formula	symmetry	system	theory	remark	result
orthorhombic Ti3Ga3Al2(112) slab	Pmmm, No. 47	-	r²SCAN	on (112), next to Ti	r2SCAN activation energy for CH4 dissociation from the gas phase 0.525 eV; CH4 dissociation TS energy (r2SCAN) 0.53 eV
orthorhombic Dy2Rh2In(001) slab	Immm, No. 71	-	r²SCAN	on (001), C next to Dy, H to Dy and Rh	r2SCAN activation energy for CH4 dissociation from the gas phase 0.917 eV; DFT-r2SCAN reaction barrier for CH4 dissociation from the adsorbed molecular precursor 1.08 eV; CH4 dissociation TS energy (r2SCAN) 0.92 eV; r²SCAN co-adsorption energy of adjacent CH4 fragments -0.01 eV
tetragonal Cr3MnGa2(110) slab	P4mm, No. 99	-	r²SCAN	on (110), next to Cr	r2SCAN activation energy for CH4 dissociation from the gas phase 1.268 eV; r²SCAN co-adsorption energy of adjacent CH4 fragments 0.50 eV; CH4 dissociation TS energy (r2SCAN) 1.27 eV
orthorhombic CaRhIn4(211) slab	Pmma, No. 51	-	r²SCAN	on (211), next to Rh	r2SCAN activation energy for CH4 dissociation from the gas phase 0.693 eV; DFT-r2SCAN reaction barrier for CH4 dissociation from the adsorbed molecular precursor 0.90 eV; CH4 dissociation TS energy (r2SCAN) 0.69 eV
trigonal CaTi2N3(10-12) slab	P-3m1, No. 164	-	r²SCAN	on (10−12), C next to Ca, H to Ca and N	r2SCAN activation energy for CH4 dissociation from the gas phase 0.646 eV; DFT-r2SCAN reaction barrier for CH4 dissociation from the adsorbed molecular precursor 0.80 eV; CH4 dissociation TS energy (r2SCAN) 0.65 eV
Zn4Te3Se	I-42m	(102) surface	r²SCAN	on (102), C next to Zn, H to Te and Zn	r2SCAN activation energy for CH4 dissociation from the gas phase 1.981 eV; DFT-r2SCAN reaction barrier for CH4 dissociation from the adsorbed molecular precursor 2.07 eV; CH4 dissociation TS energy (r2SCAN) 1.98 eV
orthorhombic ordered Ta0.5Nb0.5(001) slab	Cmmm, No. 65	-	r²SCAN	on the Nb side of (001), next to Nb	r2SCAN activation energy for CH4 dissociation from the gas phase 0.592 eV; r²SCAN co-adsorption energy of adjacent CH4 fragments -1.24 eV; CH4 dissociation TS energy (r2SCAN) 0.59 eV
ZrPd2P2	P-3m1	(10-11) surface	r²SCAN	on (10−11), C next to Zr, H to P and Zr	r2SCAN activation energy for CH4 dissociation from the gas phase 1.572 eV; DFT-r2SCAN reaction barrier for CH4 dissociation from the adsorbed molecular precursor 1.68 eV; CH4 dissociation TS energy (r2SCAN) 1.57 eV; r²SCAN co-adsorption energy of adjacent CH4 fragments 1.45 eV
hexagonal AcMg3Zn2(10-10) slab	P6/mmm, No. 191	-	r²SCAN	on the AcMg side of (10−10), C next to Ac, H to Ac and Mg	r2SCAN activation energy for CH4 dissociation from the gas phase 1.084 eV; DFT-r2SCAN reaction barrier for CH4 dissociation from the adsorbed molecular precursor 1.20 eV; CH4 dissociation TS energy (r2SCAN) 1.08 eV